{"compound": "otherwise H-covered 4H-SiC(0001)", "system": "reaction CH3* → CH3(g) (desorption of a radical) at a surface Si atom, H bonded to a neighbouring Si, A = 0.98 nm² per cell", "method": "HSE06-D3(BJ)//r2SCAN+rVV10", "remark": "not checked against measurements", "desorption energy [eV]": 4.01}
{"compound": "H/GaN(000-1), with the reaction site excluded from the H coverage", "system": "reaction C2H5* → C2H5(g) (desorption of a radical) at a surface N atom, three-quarters of the surface atoms H-terminated, an adjacent N among them, A = 1.05 nm² per cell", "method": "rev-vdW-DF2//r2SCAN+rVV10", "remark": "not checked against measurements", "desorption energy [eV]": 3.76}